Simulation summary

GGA-PBEsol run on rock-salt gallium(II) telluride (Fm-3m), point defect B_Te, 1 in 16 finished: density of states within about 0.4 eV of the Fermi level = 0.353 states/eV per atom
HSE run on Mg3BN3 (magnesium boron nitride) (P4/mmm), (110) surface plane, 8.7 Å film finished: mean distance to the nearest neighbour = 1.740 Å, distance between the film's outermost nuclei = 6.668 Å, shortest distance between two atoms = 1.338 Å
HSE run on Ga6PdPtBa2(11-20) surface (R-3m), 9.8 Å film (remark: doubtful: the cell's symmetry or starting geometry may have kept it from a lower structure) finished: density of states within about 0.2 eV of the Fermi level = 0.334 states/eV per atom
r²SCAN run on TaHf2SSe5, neutral point defect V_Se (site 1 of 5) in a sheet, 27-atom cell finished: height between the outermost atoms = 3.596 Å, mean outward shift of the defect site's first shell of neighbours = 0.338 Å, largest shift of a host atom = 0.414 Å
SOGGA run on Ga6As5Sb (Pm), neutral point defect Cu_i, 48-atom cell finished: calculated gap between filled and empty levels = 0.000 eV
rev-vdW-DF2 run on Pd2Au8Al (P-1) finished: density of states within about 0.4 eV of the Fermi level = 0.374 states/eV per atom
r²SCAN run on Rb2TeCl4I2 (I4/m) finished: elastic constant C33 = 16.91 GPa, elastic constant C44 = 5.30 GPa, Poisson's ratio (Hill average) = 0.289, longitudinal speed of sound in a polycrystal = 2.113 km/s, transverse speed of sound in a polycrystal = 1.151 km/s, elastic Debye temperature = 115.5 K
GGA-PBEsol run on MoV3(010) surface (Cmcm), 4.2 Å film finished: surface energy = 2.9 J/m2
WC run on Mo2TlO2Cl7 (P-1), neutral point defect Tl_Mo (5-fold site), 24-atom cell finished: net spin moment of the cell = 1 μB, largest spin moment on one atom = 0.584 μB
PET-OMat-S (machine-learned potential) run on Co2Ru4Ni6Cu3 (C2/m) finished: formation energy = 0.1 eV/atom
r²SCAN run on Al4GaInAs6 (Cm) finished: mean electron effective mass = 0.11 m_e
r²SCAN run on Sn4PbSTe4 (I4/mmm) finished: formation energy = -0.3 eV/atom
r2SCAN+SOC run on CuAuSrGe2(100) surface (I-4m2), 8.7 Å film finished: surface energy = 0.9 J/m2
MACE-MPA-0 (machine-learned potential) run on Sr2O5I(001) surface (C2), 16.9 Å film finished: surface energy = 0.6 J/m2
optB88-vdW run on TiHfSi (Pnma) (remark: doubtful: it includes the strain energy of another functional's geometry) finished: formation energy = -0.7 eV/atom
HISS run on Ga2S3 (gallium sesquisulfide) (Cmc21), ultrathin sheet, 1 layer finished: ionization energy = 7.7 eV